Simulation summary

formula; system; functional; remark; rising-edge energy at 0.25 Mb in the O K-edge absorption spectrum [eV]; O K-edge XAS centroid (528–548 eV) [eV]; energy of the 1st of 4 peaks in the oxygen K-edge X-ray absorption spectrum [eV]; energy of the 2nd of 4 peaks in the O K-edge XANES [eV]; O K-edge XANES peak position (peak 3 of 4) [eV]; E_peak (O K-edge XAS, peak 4 of 4) [eV]
amorphous InGaZnO4 (cooled at 3 K/ps); "O atom (neighbours Zn at 1.99 Å (which has 4 O), Zn at 2.00 Å (4 O), Ga at 2.06 Å (5 O), In at 2.25 Å (5 O); 2.3 Å from the defect) at an O vacancy (charge +2; the missing O was bonded to 1 In, 1 Ga and 2 Zn; nearest metals Zn at 1.8 Å, Zn at 1.8 Å, Ga at 2.7 Å, In at 3.0 Å and Zn at 3.0 Å), 1 eV broadening, energy scale calibrated to ZnO's measured peak"; r²SCAN with half a core hole; "such values missed their lab check; a learned potential made the glass; includes a lasting rearrangement of the glass"; 531.61; 538.59; 533.9; 536.5; 540.3; 547.3